{"compound": "Li2PtNbO2", "space_group": "P-6m2", "method": "PBEsol", "ρ_calc [g/cm³]": 8.44, "DOS(E_F) [per eV per atom]": 0.12}